Computed values

1. cluster of 2 Nb atoms on the bare monoclinic HfO<sub>2</sub>(-111) surface, putative global minimum, unreacted with the surface: HSE06+D3(BJ)//r²SCAN+rVV10 (remark: the same calculation in r2SCAN+rVV10 missed its lab check) binding energy per atom against free atoms (positive if bound) 3.98 eV
2. tin cluster (n = 5) on a monolayer MoTe<sub>2</sub> support, putative global minimum, unreacted with the surface: DFT-PBEsol (remark: the same calculation in r2SCAN+rVV10 missed its lab check; the program warned about an electronic state) binding energy per atom against free atoms (positive if bound) 2.84 eV
3. a 5-atom Sn cluster on Rh(111), lowest form found, unreacted with the surface: DFT-PBEsol (remark: the same calculation in r2SCAN+rVV10 missed its lab check; the program warned about an electronic state) binding energy per atom against free atoms (positive if bound) 5.10 eV
4. 5-atom Nb cluster on the Ag(111) surface, putative global minimum, unreacted with the surface: DFT-PBEsol (remark: the same calculation in r2SCAN+rVV10 missed its lab check; the program warned about an electronic state) binding energy per atom against free atoms (positive if bound) 5.72 eV